Q: What does vdW-DF-cx give for ScNi5 (Cmmm, No. 65) (remark: doubtful: it includes the strain energy of another functional's geometry)?
A: The formation enthalpy is -0.25 eV atom⁻¹.

Q: What does r2SCAN give for Sc4In3N7 (R3m, No. 160)?
A: The formation enthalpy is -1.20 eV atom⁻¹.

Q: What does HSE06 give for CaIn2P2 (R-3m) (remark: doubtful: it includes the strain energy of another functional's geometry)?
A: The formation enthalpy is -0.69 eV atom⁻¹.

Q: What does PBEsol give for La2LuO3 (P-3m1, No. 164)?
A: The formation enthalpy is -2.97 eV atom⁻¹.